crystal  system  method  result
the first transition state in the aqueous cleavage of the Sn-O bond of SnF3-OSi(OH)3 (a cluster model of a silicate of Sn) by H2O2 (keeping its O-O bond)  3 further explicit waters, etchant at 1 mol/L, a path on which the metal first binds the new group; at this point: Sn-O forms  ωB97M-V/SMD//B3LYP-D4  Sn-O Wiberg bond order (bond to the leaving group) 0.58; IAO charge on the central Sn atom 2.08 e; IAO-derived partial atomic charge on the O being displaced -1.03 e; WBI(Sn–O, forming) 0.15
third transition state in the aqueous cleavage of the Sn-O bond of Sn(CH3)(OH)2-OSn(OH)2CH3 (a cluster model of a tin-oxo resist) by oxalic acid  3 further explicit waters, etchant at 1 mol/L, a path on which the metal first binds the new group; at this point: Sn-O breaks  ωB97M-V/SMD//B3LYP-D4  Sn-O Wiberg bond order (bond to the leaving group) 0.10; IAO charge on the central Sn atom 1.86 e; IAO-derived partial atomic charge on the O being displaced -0.89 e